Within PBEsol, RbRhSe2 (space group R-3m) is found to have a volume of 23.3 Å³ per atom.

Within PBEsol, Cd4Se3O (space group P-43m) is found to have a G_Hill of 13.47 GPa, an E_Hill of 37.65 GPa, an ω_max(Γ) of the simulation cell of 350.9 1/cm, a mixing energy relative to CdSe and CdO in the F-43m structure of 60.30 meV/atom, a polycrystalline Poisson's ratio ν (Hill average) of 0.398 and a polycrystalline P-wave velocity of 3.667 km s⁻¹.

Within LDA, SrZnInCdGa (space group C2) is found to have a DOS within ~0.4 eV of E_F of 0.434 states/eV per atom.

TiFeB2 (space group Amm2) was studied in SevenNet-l3i5 (machine-learned potential) (remark: without LO-TO splitting), where its highest optical phonon frequency at Γ equals 743 1/cm.

Within HSE06, W3Ta (space group Ama2) (remark: doubtful: it includes the strain energy of another functional's geometry) is found to have a ΔE_f of 0.07 eV/atom.

BaPdGa3 (space group I4mm) was studied in MACE-MPA-0 (machine-learned potential), where its volume equals 22.7 Å³ per atom.

Within HSE06, RbAs (space group Cmcm) (keeping the CsAs lattice) is found to have a calculated energy band gap of 0.00 eV.

L12 Ag3In was studied in OFR2, where its ΔE_f equals -0.04 eV/atom.

Na2SnGeTe4 (space group Fmm2) was studied in r²SCAN+D3(BJ), where its electron effective mass m* equals 0.27 m_e.

Within PET-OMAD-S (machine-learned potential), In4GaSb5 (space group Imm2) ((001) plane strained biaxially by +2.4%) (remark: without LO-TO splitting) is found to have a highest optical phonon frequency at Γ of 192 1/cm.

Within PBEsol, Pd5Sn7 (space group I4mm) is found to have a bulk modulus B of 104 GPa.

SnPbSi (space group P-3m1) was studied in WC, where its DOS within ~0.2 eV of E_F equals 0.246 states/eV per atom.